Computed values

Calculations on an N atom (bonded to 5 Ti at 2.08 to 2.19 Å; 2.9 Å from the defect's centre; in the electrode's outer plane) at F on N's site (in the electrode's outer plane) in a stack of monoclinic HfO2(010) between TiN(001) electrodes with 3.7 more O per nm² with r2SCAN meta-GGA (remark: one small model of the interface) yield a ground-state QTAIM charge of N of -1.68 e. Calculations on an In atom (neighbours O at 2.01, 2.06, 2.06 and 2.15 Å; nearest metal Zn at 3.00 Å; 5.1 Å from the defect) at an O vacancy (charge +1; the missing O was bonded to 2 Ga and 2 Zn; nearest metals Ga at 1.7 Å, Ga at 1.9 Å, Zn at 2.5 Å, Zn at 3.3 Å and Zn at 3.7 Å) in low-density a-InGaZnO4 (ρ = 5.24 g/cm³) with HSE06 on r2SCAN geometries (remark: not checked against measurements; a learned potential made the glass; this method's Ga and In couplings were 30 to 70% too small in two measured radicals; the isotropic part lacks core polarization; this form is never the stable one in HSE06) yield an isotropic part of the ¹¹⁵In hyperfine tensor of 148 MHz, a ¹¹⁵In hyperfine coupling tensor principal component (smallest in magnitude) of 142 MHz, a middle eigenvalue of the In-115 hyperfine matrix (ordered by magnitude) of 142 MHz and a largest-magnitude eigenvalue of the In-115 hyperfine matrix of 160 MHz. Calculations on an O vacancy near the interface of SiO2 on 4H-SiC(1-100) (1.2 Å into the amorphous SiO2 from interface 2, at a site bonded to 2 Si) with HISS (remark: one site in one model; the same calculation in HSE06 missed its lab check) yield an Et − Ev (+2/0), 4H-SiC of 0.42 eV. With HSE06 hybrid DFT, we obtain for a Ge–N defect pair (GeSi–NO) in low quartz (SiO2) (charge +1, spin 1, about C1 symmetry, nucleus: N with 1 Si at 1.81 Å and 1 Ge at 1.90 Å, part of the defect and with the most spin) a principal component of A(¹⁴N) with the smallest absolute value of -15.3 MHz, a ¹⁴N A-tensor eigenvalue of intermediate magnitude of 50.4 MHz, a principal ¹⁴N hyperfine coupling constant of largest magnitude of 51.8 MHz and a core-polarization contribution to the ¹⁴N isotropic hyperfine coupling constant of -44.1 MHz. With transition-state theory on optB88-vdW//r2SCAN+rVV10 (no better than guessing on published processes), we obtain for the initial uptake of trimethylaluminium after the inhibitor (dimethylamino)trimethylsilane (100 Pa; a full layer wherever it stays) on clean copper (111) versus OH-terminated amorphous Al2O3 (7.2 OH/nm²) (precursor at 10 Pa) (remark: r2SCAN+rVV10 missed its lab check on sticking probabilities; first steps on ideal surfaces, not a film's selectivity; one patch of a glass that a learned potential made; the limits are for a further step that takes 1 s or no time; the slab has a lower form; this approach missed its lab check on selectivity) a minimum log10 ratio of the uptake rate on Cu(111) to that on Al2O3 at 150 °C of -6.3 and an upper limit of the common logarithm of the uptake rate on Cu(111) divided by that on Al2O3, 150 °C of 2.4. With CCSD(T)//ωB97X-D3(BJ), we obtain for the gas-phase ion-pair formation e⁻ + SnH3(vinyl) → SnH3⁻ + C2H3⁺ + e⁻ (remark: not checked against measurements) a thermochemical onset at 0 K of 9.98 eV. With transition-state theory on optB88-vdW//r2SCAN+rVV10, we obtain for the reaction O-H* + MoO2Cl2 → O-MoO2Cl* + HCl at a full inhibitor layer of (dimethylamino)trimethylsilane (bound by SiMe3(NMe2) + H* → SiC3H9* + C2H7N; 3.4 per nm²), less one molecule per cell, on Si(100)-(2×1):OH,H (one pair per dimer, OH confined to one side of the dimer row) (1.18 nm² cell, gas at 10 Pa) (remark: not checked against measurements; an unconfirmed saddle; with estimated vibrations) an Arrhenius activation energy referenced to the adsorbed state at 400 °C of 0.87 eV, a common logarithm of the forward reaction rate coefficient (per second, from the adsorbed state) at 400 °C of 6.7 and a log10 of the reactive sticking coefficient at 400 °C of -4.8. With PBE0-D3(BJ)//ωB97X-D3(BJ), we obtain for the gas-phase ion-pair formation e⁻ + SiMe2(OH)2 → SiMe(OH)2⁺ + CH3⁻ + e⁻ (remark: not checked against measurements) a thermochemical onset at 0 K of 10.36 eV. Calculations on gaseous TaHI4 with PBE0-D3(BJ) yield a permanent dipole moment of 0.74 D, an energy of the highest occupied molecular orbital of -7.25 eV, a calculated ΔE_HOMO-LUMO of 3.78 eV, a zero-point vibrational energy (ZPVE) of 26.8 kJ mol⁻¹, a S⦵(298 K) of 443 J/(mol K) and a harmonic frequency of the strongest IR band of 214 cm^-1. With r2SCAN meta-GGA, we obtain for a Zn atom (neighbours O at 1.94, 1.96 and 2.09 Å; H at 1.75 Å; nearest metal In at 3.02 Å; 1.75 Å from the defect) at an O vacancy holding one H (charge +1; as H on metal; the missing O was bonded to 1 In and 2 Zn; nearest metals Zn at 1.8 Å, In at 2.0 Å, Zn at 3.0 Å, Zn at 3.1 Å and Ga at 3.1 Å) in amorphous In-Ga-Zn oxide (In:Ga:Zn = 1:1:4) (remark: such values missed their lab check; a learned potential made the glass) a ⁶⁷Zn NMR quadrupolar coupling parameter C_Q of -17.7 MHz and an electric-field-gradient (EFG) asymmetry η of 0.61. Calculations on the reaction Rh(Me-amd)(CO)* → Rh(CO)* + Me-amd* on Rh(111) (Me-amd: N,N'-dimethylacetamidinate) with harmonic transition-state theory on optB88-vdW//rev-vdW-DF2 (remark: the same calculation in rev-vdW-DF2 missed its lab check on barriers) yield a decadic logarithm of the forward rate coefficient in s⁻¹ at 200 °C of 7.1, a decadic logarithm of the forward rate coefficient in s⁻¹ at 300 °C of 8.2, a decadic logarithm of the forward rate coefficient in s⁻¹ at 400 °C of 9.0 and a log10 of the backward rate constant in site⁻¹ s⁻¹ at 300 °C and unit coverages of 11.9. Calculations on the first transition state in the aqueous cleavage of the Si-N bond of Si(OH)3-N(SiH3)2 (a cluster model of silicon nitride) by OH⁻ with N(CH3)4⁺ (3 further explicit waters, etchant at 1 mol/L, its parts already together, associative path; at this point: Si-O forms) with ωB97M-V/SMD//B3LYP-D4 yield a Wiberg index of the scissile Si–N bond to the leaving group of 0.66, an intrinsic atomic orbital partial charge on the central silicon atom of 1.82 e, a leaving N atom charge (IAO) of -1.33 e and a Si-O WBO (bond being formed) of 0.21.